crystal	case	theory	remark	result
unsupported (011) nanosheet comprising 8 cationic layers of m-Hf0.5Zr0.5O2 (P21/c)	Hf and Zr in alternate planes, with 1 NH3 taken up on each face per 38 Å² cell	r²SCAN on r²SCAN+rVV10 geometries	not checked against measurements	surface energy (mean of both faces, relative to the crystal and free NH3 at 0 K) 0.96 J/m2; energy relative to the bulk monoclinic (P21/c) phase and free NH3 at 0 K 280.6 meV per cation; energy change from the bare film (per NH3 taken up, negative if favorable) -1.665 eV
freestanding HfO2 membrane with (101) faces and 8 cation layers, derived from the centrosymmetric Pbcn polymorph	indexed on a 4.9 × 5.7 × 5.2 Å cell, bare	one-shot HSE06 on r²SCAN+rVV10 orbitals and geometries	not checked against measurements; it may have no barrier to the lower form; only metastable	surface energy (mean of both faces) 1.64 J/m2; energy relative to the bulk monoclinic (P21/c) phase 587.4 meV per cation
6-cation-layer brookite TiO2(010) slab in vacuum	indexed on a 9.2 × 5.4 × 5.1 Å cell, with 5 H2O taken up on each face per 47 Å² cell	r²SCAN on r²SCAN+rVV10 geometries	the same calculation in r2SCAN+rVV10 missed its lab check	surface energy (mean of both faces, relative to the crystal and free H2O at 0 K) -0.57 J/m2; energy change from the bare film (per H2O taken up, negative if favorable) -0.959 eV
(111) slab in vacuum with 5 cation layers cleaved from bulk cubic ZrO2 (space group P-43m)	at -4.5% biaxial strain, bare, held to its symmetry	LDA on r²SCAN+rVV10 geometries	not checked against measurements; keeps its phase only while its symmetry is held	surface energy (mean of both faces, relative to the equally strained crystal) 0.98 J/m2; energy relative to the bulk monoclinic (P21/c) phase without strain 385.4 meV per cation; vacuum level at the polarization's positive face minus that at its negative face 0.35 eV